Computed values

Sn4Ge4SeSTe6 (Pm, No. 6) (+2% (001) biaxial strain) was studied in PET-OMAD-S (machine-learned potential), where its cell volume per atom equals 27.3 Å^3/atom.

Mg3Pd4Al2 (P-3m1, No. 164) (with the lattice vectors of Mg3Pd4Hg2) was studied in vdW-DF-cx (remark: doubtful), where its density of electronic states g(E) within roughly 0.2 eV on either side of the Fermi level equals 0.366 states/eV per atom.

Ta2P (I4/mcm, No. 140) was studied in DFT (r2SCAN), where its density of electronic states g(E) within roughly 0.2 eV on either side of the Fermi level equals 0.653 states/eV per atom.

Within TASK, YScCu2O4 (P-3m1, No. 164) (-2.4% (0001) biaxial strain) (remark: doubtful) is found to have a directional harmonic mean hole mass ⟨1/mh*⟩⁻¹ of 6.282 m_0.